DFT results

ordered Sn₀.₁₂₅Ge₀.₂₅Si₀.₆₂₅ in Amm2 was studied in DFT-r2SCAN (remark: doubtful: it includes the strain energy of another functional's geometry), where its energy of formation equals 0.08 eV per atom.